First-principles data

Q: What does r2SCAN+U give for the iron niobium fluoride FeNbF6 [P-1]?
A: The highest phonon frequency is 668 cm-1, the highest longitudinal phonon frequency at gamma is 668 cm-1, the mean phonon frequency is 261 cm-1, the Debye temperature of the mean phonon frequency is 501 K, the widest phonon gap is 61 cm-1 and the zero point energy is 48.6 meV/atom.

Q: What does r2SCAN+rVV10 and r2SCAN give for Sn2Se3S [Pm]?
A: The largest longitudinal e is 0.08 C/m², the largest longitudinal d is 1.7 pC/N, the largest shear d is 3.1 pC/N, the size of hydrostatic d is 0.8 pC/N, the largest longitudinal g is 16.4 mV m/N and the largest thickness coupling k2 is 0.0 %.

Task: estimate the r2SCAN+rVV10 result for the rubidium sulfide RbS3 [P-1].
Answer: highest phonon frequency 584 cm-1, highest longitudinal phonon frequency at gamma 581 cm-1, mean phonon frequency 185 cm-1, Debye temperature of the mean phonon frequency 355 K, widest phonon gap 224 cm-1 and zero point energy 34.4 meV/atom

Q: What does DFT-HSE06 give for n-type carriers in strontium tungsten oxide Sr3WO6 [Cc]?
A: The highest power factor over relaxation time (300 K) is 7.7 ×10¹⁰ W/(m K² s), the highest power factor over relaxation time (600 K) is 12 ×10¹⁰ W/(m K² s) and the highest power factor over relaxation time (900 K) is 11 ×10¹⁰ W/(m K² s).

Q: What does DFT-r2SCAN give for KSbF4 [Pmmn]?
A: The electronic permittivity is 2.37, the ionic permittivity is 6.62, the refractive index is 1.54, the birefringence is 0.014, the reflectance below the gap is 0.045 and the electronic polarisability is 7.92 Å³ per formula unit.

Q: What does DFT-r2SCAN give for Na(N2H4)2(BH4) [Cc]?
A: The static dielectric constant is 5.

Q: What does DFT-r2SCAN give for CsNaTiO3 [Cmcm] (at 600 K)?
A: The median speed (heat carriers along the best direction) is 3.6 km/s and the median lifetime (heat carriers along the best direction) is 0.73 ps.

Task: estimate the r2SCAN and r2SCAN+rVV10 result for the calcium indium antimonide Ca5In2Sb6 [Pbam].
Answer: static dielectric constant 20

Q: What does DFT-r2SCAN give for the yttrium molybdenum nitride YMoN3 [Cmcm]?
A: The isochoric specific heat at 298 K is 0.404 J/(g K).

Q: What does r2SCAN+rVV10 give for Ba2ZnSi2S7 [C2/c] (at 600 K)?
A: The cubic forces at classical thermal displacements percent of harmonic is 25, the four phonon percent of heat carrying phonons scattering is 11 and the tunnelling percent of conductivity is 19.

Task: estimate the HSE06+SOC result for holes in BaSrZn2F8 [I-4].
Answer: Seebeck coefficient at 600 K (doping 1e+18 per cm³) 733 μV/K, Seebeck coefficient at 600 K (doping 1e+19 per cm³) 535 μV/K, Seebeck coefficient at 600 K (doping 1e+20 per cm³) 338 μV/K and Seebeck coefficient at 600 K (doping 1e+21 per cm³) 148 μV/K

Task: estimate the DFT-r2SCAN result for zinc-blende GaAs [F-43m].
Answer: mean linear thermal expansion at 300 K 6.4 ppm/K, mean linear thermal expansion from 300 to 1000 K 7.0 ppm/K, fully quasi harmonic thermal expansion at 300 K 6.6 ppm/K, mean Gruneisen parameter at 300 K 0.82, thermal pressure at 300 K 1.4 MPa/K and zero point swelling 0.37 % of volume
Experiment gives it a linear thermal expansion coefficient of 5.9 10⁻⁶/K (cubic) and a Grüneisen parameter of 0.75 (high-temperature value, thermal expansion).